DFT results

Compound & Symmetry & Functional & Raman scattering efficiency of the strongest peak in the 1800–2800 cm⁻¹ range [10⁻⁹ per cm and steradian] \\
\hline
RbCaRhH6 & F-43m & r²SCAN & 125.3 \\
RhCaH7 & Cm, no. 8 & r²SCAN & 1022.7 \\